Calculated properties

Crystal	Symmetry	Theory	Result
CdSnAsP	Cc	r2SCAN+rVV10	electrons per atom (filled shells, Cd 4d) 10; band centre from the valence band top (filled shells, Cd 4d) -8.48 eV; electrons per atom (filled shells, Sn 5s) 1.3; band centre from the valence band top (filled shells, Sn 5s) -8.26 eV; electrons per atom (filled shells, Sn 5p) 2.2; electrons per atom (filled shells, As 4s) 1.7
Cs3BiSb2O6	#164	DFT (r2SCAN)	electrons per atom (filled shells, Sb 5s) 1.3; band centre from the valence band top (filled shells, Sb 5s) -6.91 eV; electrons per atom (filled shells, Sb 5p) 1.8; band centre from the valence band top (filled shells, Sb 5p) -3.62 eV; electrons per atom (filled shells, O 2p) 5.1; band centre from the valence band top (filled shells, O 2p) -2.69 eV
Sr2Pd6AsTe	Pmmn	DFT (r2SCAN)	electrons per atom (filled shells, Te 5s) 1.7; band centre from the Fermi level (filled shells, Te 5s) -13.00 eV; electrons per atom (filled shells, Te 5p) 4.4; band centre from the Fermi level (filled shells, Te 5p) -4.62 eV
ordered Mg3In0.75Ga0.25	#123	DFT (r2SCAN)	electrons per atom (filled shells, In 5s) 1.7; band centre from the Fermi level (filled shells, In 5s) -5.60 eV; electrons per atom (filled shells, In 5p) 3.5; band centre from the Fermi level (filled shells, In 5p) -2.50 eV; electrons per atom (filled shells, Ga 4s) 1.7; band centre from the Fermi level (filled shells, Ga 4s) -6.07 eV
Sr6BiAl(BO3)6	#148	DFT (r2SCAN)	electrons per atom (filled shells, Bi 6s) 1.9; band centre from the valence band top (filled shells, Bi 6s) -7.92 eV; electrons per atom (filled shells, Bi 6p) 1.2; band centre from the valence band top (filled shells, Bi 6p) -4.39 eV; electrons per atom (filled shells, Al 3p) 0.8; band centre from the valence band top (filled shells, Al 3p) -5.38 eV
Cu6CoGeS8	#216	DFT (r2SCAN)	electrons per atom (filled shells, Ge 4p) 2.2; electrons per atom (filled shells, S 3p) 4.8; band centre from the Fermi level (filled shells, S 3p) -3.90 eV
Sr2MgPt4Ge3	#115	DFT (r2SCAN)	electrons per atom (filled shells, Pt 5d) 9.2; band centre from the Fermi level (filled shells, Pt 5d) -3.60 eV; electrons per atom (filled shells, Ge 4s) 1.6; band centre from the Fermi level (filled shells, Ge 4s) -9.06 eV; electrons per atom (filled shells, Ge 4p) 3.1; band centre from the Fermi level (filled shells, Ge 4p) -3.65 eV
Dy4Ni2InGe4	#12	DFT (r2SCAN)	electrons per atom (filled shells, In 5p) 2.1; band centre from the Fermi level (filled shells, In 5p) -2.94 eV; electrons per atom (filled shells, Ge 4s) 1.3; band centre from the Fermi level (filled shells, Ge 4s) -8.97 eV; electrons per atom (filled shells, Ge 4p) 3.0; band centre from the Fermi level (filled shells, Ge 4p) -2.94 eV
Ti8InBi2	#12	DFT (r2SCAN)	electrons per atom (filled shells, Bi 6s) 1.6; band centre from the Fermi level (filled shells, Bi 6s) -11.99 eV; electrons per atom (filled shells, Bi 6p) 3.7; band centre from the Fermi level (filled shells, Bi 6p) -3.80 eV
Zr6Ga2B	#189	DFT (r2SCAN)	electrons per atom (filled shells, Zr 4d) 3.0; band centre from the Fermi level (filled shells, Zr 4d) -1.32 eV; electrons per atom (filled shells, Ga 4s) 1.2; band centre from the Fermi level (filled shells, Ga 4s) -6.30 eV; electrons per atom (filled shells, Ga 4p) 2.5; band centre from the Fermi level (filled shells, Ga 4p) -1.83 eV
Pd6ZnSb	P4/mmm	DFT (r2SCAN)	electrons per atom (filled shells, Pd 4d) 9.4; band centre from the Fermi level (filled shells, Pd 4d) -2.63 eV; electrons per atom (filled shells, Zn 3d) 10; band centre from the Fermi level (filled shells, Zn 3d) -6.88 eV; electrons per atom (filled shells, Sb 5s) 1.6; band centre from the Fermi level (filled shells, Sb 5s) -9.67 eV
Y2Pt2Cu	#71	DFT (r2SCAN)	electrons per atom (filled shells, Y 4d) 2.0; band centre from the Fermi level (filled shells, Y 4d) -2.89 eV; electrons per atom (filled shells, Pt 5d) 9.0; band centre from the Fermi level (filled shells, Pt 5d) -3.80 eV; electrons per atom (filled shells, Cu 3d) 9.7; band centre from the Fermi level (filled shells, Cu 3d) -2.76 eV